CN2Nb2Zr (space group C2/m), Sc_Zr defect, substituted fraction x = 1/5 by DFT-PBEsol → substitution energy E_sub -0.5 eV
Ti3Pd5 (space group P4/mmm), Sc substituting for Ti (next to 10 Pd and 4 Ti), 1 in 12 by DFT-PBE (remark: doubtful: it includes the strain energy of another functional's geometry) → substitution energy E_sub -0.4 eV
OSeTh (space group P4/nmm), As_Se defect, substituted fraction x = 1/8 by DFT-PBEsol (remark: doubtful) → substitution energy E_sub 2.4 eV
C3Si2 (space group I-4m2), B_C defect (site 4 of 4), substituted fraction x = 1/30 by PBE+D3(BJ) (remark: doubtful: it includes the strain energy of another functional's geometry) → substitution energy E_sub 2.5 eV
BaNaP6 (space group Cm), Ta_Na defect, substituted fraction x = 1/4 by DFT-PBE → substitution energy E_sub 1.4 eV
CaPd5Se (space group P4/mmm), Al_Ca defect, substituted fraction x = 1/4 by PET-OMat-S (machine-learned potential) → substitution energy E_sub -0.1 eV
cubic perovskite F3KMn, Ni_Mn defect, substituted fraction x = 1/8 by DFT-PBE (remark: doubtful: it includes the strain energy of another functional's geometry) → substitution energy E_sub 2.0 eV
AlGaNP (space group P3m1), Te_P defect (next to 1 Al and 3 Ga), 1 in every 8, with -1% equibiaxial strain parallel to (0001) in the ordered crystal's frame by PBE+D3 (remark: doubtful: it includes the strain energy of another functional's geometry) → substitution energy E_sub 2.1 eV
GaSb, S_Sb defect, substituted fraction x = 1/16 by PET-MAD-S 1.6 (machine-learned potential) → substitution energy E_sub 0.0 eV
cubic H2Ti, W_Ti defect, substituted fraction x = 1/16 by WC (remark: doubtful: it includes the strain energy of another functional's geometry) → substitution energy E_sub 2.0 eV
NaMgAs (space group P4/nmm), Ge substituting for As, 1 in 8 by PET-OMAD-S (machine-learned potential) → substitution energy E_sub 1.8 eV
CdPbTe2 (space group R-3m), Cl_Te defect, substituted fraction x = 1/14 by DFT-PBEsol → substitution energy E_sub -1.0 eV